formula	symmetry	theory	result
rhombohedral ReVCl₆	R-3, No. 148	r²SCAN+U	density ρ 4.23 g/cm^3
tetragonal Mn₂LiNS	P4/mmm, No. 123	DFT (r2SCAN)	density ρ 4.11 g/cm^3; cohesive energy (E_coh) 3.96 eV atom⁻¹
orthorhombic BiMn₂O₆P	Pnma, No. 62	r²SCAN+U	density ρ 5.60 g/cm^3; decomposition energy ΔEd (compound minus competing phases) -13 meV per atom
monoclinic sodium hexafluorocobaltate(III) (Na₃CoF₆)	P2₁/c, No. 14	DFT (r2SCAN)	density ρ 3.46 g/cm^3; cohesive energy (E_coh) 4.05 eV atom⁻¹